{"formula": "Al3InP2As2", "sg": "P1, No. 1", "xc": "DFT (r2SCAN)", "mh* (harmonic average over directions) [mₑ]": 0.307, "mixing energy relative to In2PAs and Al2PAs in the Cm structure [meV/atom]": 10.43}
{"formula": "ordered SiAs0.5P0.5", "sg": "Cm, No. 8", "case": "2D form, number of layers: 1", "xc": "PBE+D3(BJ)", "mh* (harmonic average over directions) [mₑ]": 0.369}
{"formula": "SnSiC2", "sg": "I-42d", "xc": "rev-vdW-DF2", "mh* (harmonic average over directions) [mₑ]": 0.424}
{"formula": "ordered AlP0.25As0.75", "sg": "Cm, No. 8", "xc": "DFT (PBE)", "mh* (harmonic average over directions) [mₑ]": 0.257, "Voigt–Reuss–Hill shear modulus [GPa]": 41.58, "E_Hill [GPa]": 104.4}
{"formula": "B6P5N", "sg": "P31m, No. 157", "xc": "DFT (PBE)", "mh* (harmonic average over directions) [mₑ]": 0.393, "Voigt–Reuss–Hill shear modulus [GPa]": 175.3, "E_Hill [GPa]": 397.8, "maximum zone-centre vibrational frequency of the computational cell [cm-1]": 850.1, "mixing energy relative to BN and BP in the P63mc structure [meV/atom]": 171.2, "ν_VRH": 0.135}
{"formula": "In2TeSe", "sg": "Cm", "xc": "r²SCAN+D3(BJ)", "mh* (harmonic average over directions) [mₑ]": 0.200}
{"formula": "MgCdGa4O8", "sg": "F-43m", "xc": "DFT (PBEsol)", "remark": "doubtful", "mh* (harmonic average over directions) [mₑ]": 3.069}
{"formula": "Sc3In2N5", "sg": "Immm", "xc": "DFT (r2SCAN)", "mh* (harmonic average over directions) [mₑ]": 0.459}
{"formula": "MgCd2ZnTe3Se", "sg": "P1", "xc": "DFT (PBEsol)", "mh* (harmonic average over directions) [mₑ]": 0.225, "Voigt–Reuss–Hill shear modulus [GPa]": 15.73, "E_Hill [GPa]": 42.20, "maximum zone-centre vibrational frequency of the computational cell [cm-1]": 273.6, "mixing energy relative to MgCd2ZnTe4 and MgCd2ZnSe4 in the I-4 structure [meV/atom]": 7.258, "ν_VRH": 0.341}
{"formula": "Mg4TeSSe2", "sg": "P2/m, No. 10", "xc": "mBJ", "mh* (harmonic average over directions) [mₑ]": 0.408}
{"formula": "ordered W0.8Mo0.2S2", "sg": "Cm, No. 8", "xc": "vdW-DF2", "mh* (harmonic average over directions) [mₑ]": 0.631}
{"formula": "B3P2Sb", "sg": "I-4m2, No. 119", "xc": "DFT (LDA)", "mh* (harmonic average over directions) [mₑ]": 0.259}
{"formula": "InSc2AlO6", "sg": "Cm, No. 8", "xc": "LAK", "remark": "doubtful", "mh* (harmonic average over directions) [mₑ]": 3.876}
{"formula": "ordered In0.6Ga0.4P", "sg": "I-4m2, No. 119", "xc": "r²SCAN+rVV10", "mh* (harmonic average over directions) [mₑ]": 0.194, "Voigt–Reuss–Hill shear modulus [GPa]": 40.83, "E_Hill [GPa]": 104.1, "elastic constant C11 [GPa]": 139.4, "elastic constant C12 [GPa]": 31.48, "elastic constant C13 [GPa]": 59.08}
{"formula": "LuOBiS2", "sg": "P4/nmm, No. 129", "case": "2D form, 2 monolayers", "xc": "r²SCAN+rVV10", "mh* (harmonic average over directions) [mₑ]": 0.087}
{"formula": "GaScAlBN4", "sg": "Aem2, No. 39", "xc": "rev-vdW-DF2", "remark": "doubtful", "mh* (harmonic average over directions) [mₑ]": 0.924}
{"formula": "Pb2WO5", "sg": "C2/m, No. 12", "xc": "DFT (PBEsol)", "mh* (harmonic average over directions) [mₑ]": 2.456}
{"formula": "boron nitride (BN)", "sg": "P-6m2, No. 187", "case": "2D form, 3 monolayers", "xc": "GLLB-SC", "mh* (harmonic average over directions) [mₑ]": 1.560}
{"formula": "CdMgZn2O4", "sg": "Amm2", "xc": "DFT (PBEsol)", "mh* (harmonic average over directions) [mₑ]": 0.470, "Voigt–Reuss–Hill shear modulus [GPa]": 27.04, "E_Hill [GPa]": 75.14, "maximum zone-centre vibrational frequency of the computational cell [cm-1]": 574.8, "mixing energy relative to CdZn3O4 and CdMg3O4 in the Amm2 structure [meV/atom]": -3.479, "ν_VRH": 0.390}
{"formula": "Ta2W2O11", "sg": "R-3m, No. 166", "xc": "PBE+D3(BJ)", "remark": "doubtful", "mh* (harmonic average over directions) [mₑ]": 2.727}
{"formula": "YTaBr7Cl", "sg": "P1, No. 1", "xc": "PBE+D3(BJ)", "remark": "doubtful", "mh* (harmonic average over directions) [mₑ]": 1.637}
{"formula": "Li4AgCuSb2", "sg": "R3m, No. 160", "xc": "DFT (PBE)", "mh* (harmonic average over directions) [mₑ]": 0.104, "Voigt–Reuss–Hill shear modulus [GPa]": 25.98, "E_Hill [GPa]": 66.33, "elastic constant C11 [GPa]": 101.7, "elastic constant C12 [GPa]": 29.59}
{"formula": "KNaTeO3", "sg": "P3, No. 143", "xc": "DFT (r2SCAN)", "mh* (harmonic average over directions) [mₑ]": 1.976}
{"formula": "brucite-type H2NiO2", "case": "2D form, 2 monolayers", "xc": "DFT (LDA)", "mh* (harmonic average over directions) [mₑ]": 1.145, "largest on-site spin moment [μ_B]": 1.578}